Simulation summary

| Compound | Symmetry | System | Method | Remark | Result |
|---|---|---|---|---|---|
| Ge5Si4C | Imm2 | neutral Si vacancy (site 2 of 4), 50-atom cell, from the pure elements | PET-MAD-S 1.6 (machine-learned potential) | - | defect formation energy 3.1 eV |
| ZnSnSb2 | I-42d | Mg substituting for Zn, 1 in 10 | r2SCAN meta-GGA | - | lattice constant a 6.329 Å; lattice constant c 12.72 Å; mean distance from the doped site to its 4 nearest neighbours 2.785 Å; change in volume per atom 0.994 % |
| Sn₂HfS₂Se₄ | - | sheet | DFT (PBEsol) | - | ionization potential 5.8 eV |
| Al₃Rh₃Ir₂CoTi₃ | Imm2 | - | HSE06 hybrid DFT | - | calculated band gap 0.0 eV |
| ZnYPS | - | substitutional As on the S site in a sheet, 1 of 8 replaced | HISS | doubtful | calculated widest gap near the Fermi level 1.052 eV |
| GaInPd₂Ti₂ | P6̄m2 | neutral In monovacancy, 36-atom host supercell | r2SCAN meta-GGA | - | density of states within about 0.4 eV of the Fermi level 0.646 states/eV per atom |
| GaAl3BAs5 | Imm2 | (100) surface, 7.7 Å film | PET-OMat-S (machine-learned potential) | - | surface energy 0.6 J/m² |
| Sn₂VS₆ | R3̄ | - | DFT-LDA | - | density of states within about 0.2 eV of the Fermi level 0.420 states/eV per atom |
| Zn₃Pd₅Sr₄ | P6̄m2 | neutral Zn monovacancy (site 1 of 2), 36-atom host supercell | r²SCAN+SOC | - | density of states within about 0.4 eV of the Fermi level 0.359 states/eV per atom |
| Pt₃Rh(112̄0) | R3̄m | 5.5 Å thin film | DFT (PBEsol) | - | surface energy 2.4 J/m² |
| In₂MgSr₃ | P4/mmm | - | r2SCAN meta-GGA | - | lattice constant a 4.128 Å; lattice constant c 12.15 Å; density 4.143 g/cm³; mean distance to the nearest neighbour 3.531 Å; shortest distance between two atoms 3.509 Å |
| Bi₆PbPtI₁₂ | R3̄ | substitutional Se on the I site (2-fold site), 1 of 24 replaced | r2SCAN meta-GGA | doubtful: it includes the strain energy of another functional's geometry | substitution energy 0.8 eV |